{"formula": "mu-Mo6Co7", "case": "+2.4% [0001] uniaxial strain", "xc": "EAM (force field)", "energy relative to the unstrained cell [meV/atom]": 4.692, "uniaxial stress, positive in tension [GPa]": 4.521}